First-principles data

DFT (r2SCAN) gives BaCa2Ag (space group #71) a states at the Fermi level per eV per atom of its element (Ba 5d) of 1.23, a states at the Fermi level per eV per atom of its element (Ca 3d) of 0.68 and a states at the Fermi level per eV per atom of its element (Ag 4d) of 0.031. hybrid DFT (HSE06) gives MgCr3(SO4)6 (space group #146) a calculated least direct gap of 1.10 eV. hybrid DFT (HSE06) predicts that Na2YScO4 (space group #10) has a calculated least direct gap of 5.87 eV and a calculated band gap with spin-orbit coupling of 5.81 eV. DFT (r2SCAN) gives CuV2Te2O10 (space group #2) an electron mass (at 3° from [11−1]) of 3.4 m_e and an electron mass (at 6° from [1−1−1]) of 11 m_e. DFT (r2SCAN) gives LaCo2Ga9 (space group #191) an energy of formation of -0.32 eV/atom. DFT (r2SCAN) predicts that the Mössbauer signal from 193Ir nuclei in AuSnIrS3 (space group #63) has an isomer shift against Ir metal (Ir) of -0.76 mm/s. DFT (r2SCAN) gives Ca2Pd7P4 (space group Pmn21) a plasma frequency of 2.19 eV, a rms Fermi velocity of 2.52 ×10⁵ m/s, a resistivity times mean free path of 27.9 ×10⁻¹⁶ Ω m², a lowest plasma frequency of 1.89 eV, a highest plasma frequency of 2.56 eV and a resistivity times mean free path along best axis of 20.9 ×10⁻¹⁶ Ω m². r2SCAN+U+rVV10 predicts that MnF2·2H2O (space group #12) has a nearest neighbours (O–H) of 0.98 Å, a nearest neighbours (H–F) of 1.70 Å and a nearest neighbours (Mn–F) of 2.12 Å. DFT (r2SCAN) gives LaCo2BP (space group #107) an interband ε2 (0.5 eV) of 32, an interband ε2 (0.75 eV) of 35, an interband ε2 (1 eV) of 34, an interband ε2 (1.25 eV) of 27, an interband ε2 (1.5 eV) of 23 and an interband ε2 (2 eV) of 21. r2SCAN+rVV10 gives Na3Ca2EuBiSb2 (space group #38) a sizes of spin moments (with spin-orbit coupling, Eu) of 6.93 μB and a net spin moment (with spin-orbit coupling) of 6.98 μB per formula unit. r2SCAN shifted to the HSE06 gap predicts that La2OSeF2 (space group P63/m) has a refractive index at 589 nm (across c) of 2.15 and a refractive index at 589 nm (along c) of 2.25. r2SCAN+U shifted to the HSE06 gap gives Cr4Zr3NbF24 (space group Pm) a refractive index at 589 nm (along b) of 1.48, a refractive index at 589 nm (at 35° from a) of 1.51 and a refractive index at 589 nm (at 35° from c) of 1.53. DFT (r2SCAN) predicts that Ce2PS (space group #141) has a plasma frequency of 3.49 eV, a rms Fermi velocity of 4.86 ×10⁵ m/s, a resistivity times mean free path of 20.5 ×10⁻¹⁶ Ω m², a lowest plasma frequency of 3.18 eV, a highest plasma frequency of 3.63 eV and a resistivity times mean free path along best axis of 18.7 ×10⁻¹⁶ Ω m². DFT (r2SCAN) predicts that Pb2(CO3)(S2O3) (space group #62) has an electron density of states mass of 1.6 m_e, an effective density of conduction states at 300 K of 5.3e+19 per cm³, a distance to the next conduction band of 0.00 eV, a hole mass of 0.78 m_e, a hole density of states mass of 0.85 m_e and an effective density of valence states at 300 K of 2e+19 per cm³. r2SCAN+rVV10 gives SrCaMgBr6 (space group #163) a hole mass (in the ab plane) of 14 m_e and a hole mass (along c) of 0.93 m_e. r2SCAN+U+rVV10 predicts that NH4CuPO4·H2O (space group #14) has an electrons per atom (filled shells, P 3p) of 1.1, a band centre from the valence band top (filled shells, P 3p) of -4.88 eV, an electrons per atom (filled shells, O 2p) of 5.1 and a band centre from the valence band top (filled shells, O 2p) of -3.04 eV.